DFT results

Within DFT-r2SCAN, Cu8P4H (P4mm) (spin polarization neglected) is found to have a volume of 12.9 Å³/atom. MoGa4 (Im-3m) was studied in DFT-r2SCAN, where its net magnetic moment equals 0.00 μB/atom. Zn3AlAsTe3 (R3m) was studied in DFT-HSE06, where its calculated least direct gap equals 2.18 eV and its calculated band gap with spin-orbit coupling equals 1.93 eV. Within r²SCAN+D4 with independent particles and r²SCAN+D4's gap, where absorption reaches 1 per μm, hexagonal GST124 (R-3m) (remark: by direct transitions alone, 0.14 eV above the indirect gap) is found to have a photon energy at which absorption reaches 1 per μm of 0.55 eV. CeCo2B2C (I4/mmm) was studied in DFT-r2SCAN, where its phonon-limited resistivity at 300 K along the best direction in r2SCAN equals 33.48 μΩ cm. Within r²SCAN+rVV10, for the best-conducting or the mean polarisation, Ca2MgN (R-3m) (remark: above a zero of ε1 at 2.99 eV that is too damped to count) is found to have an energy of the lowest plasmon for the best-conducting or the mean polarisation of 4.86 eV. Ta2SiCS4 (P-3m1) was studied in r²SCAN+rVV10, where its width of the clear window above the lowest plasmon equals 0.00 eV, its width of the hyperbolic range of photon energy equals 0.92 eV, its chroma C* equals 9, its lightness L* equals 58, its redness a* equals -5 and its yellowness b* equals -8. Within r²SCAN+D4, TiMoTe (P4/nmm) is found to have a density of 7.47 g/cm³ and a states at Fermi level of 0.444 per eV per atom. Within DFT-HSE06, AuAlO2 (I-4m2) is found to have a calculated band gap of 2.04 eV. Within DFT-r2SCAN, antimony(III) oxide (Fd-3m) is found to have a density-of-states mass of the electrons of 1.55 mₑ, an electron mass in the lightest direction of 0.69 mₑ, an electron mass in the heaviest direction of 0.69 mₑ, an electrons' distance to the next band at their edge of 0.00 eV, a density-of-states mass of the holes of 19.44 mₑ and a hole mass in the lightest direction of 4.38 mₑ. Within DFT-PBEsol, Ni3ZnGaGe (P-6m2) is found to have a phonon-limited resistivity at 300 K of 9.3 μΩ cm. Within DD-r²SCANH with spin-orbit coupling, MgGa2SiN4 (Pmn21) is found to have a calculated band gap of 5.21 eV. Within DFT-PBEsol, RbAc2CuSeS3 (Cmcm) is found to have a density of 5.66 g/cm³. ThH2Br2 (R-3m) was studied in optB86b-vdW, where its formation energy equals -1.20 eV/atom. CaPd2H (Fd-3m) was studied in DFT-r2SCAN, where its density equals 6.57 g/cm³, its energy above competing phases equals 71 meV/atom, its cohesive energy equals 3.70 eV/atom and its states at Fermi level equals 0.17 per eV per atom. CaMgCd (Imma) was studied in DFT-r2SCAN, where its net magnetic moment equals 0.00 μB/atom.